DFT results

When [Ba(C5H7O2)(H2O)6]⁺ in aqueous solution (dodecahedral, singlet, ligand bound by 2 carbonyl O; ligand, in any protonation state: acetylacetonate) is calculated with B3LYP-D4/C-PCM with 12 explicit outer waters, the mean bond length from Ba to the ligand's carbonyl O is 2.748 Å, the mean bond length from Ba to water is 2.877 Å, the number of hydrogen bonds donated to the outer waters is 10 and the number of hydrogen bonds accepted from the outer waters is 7.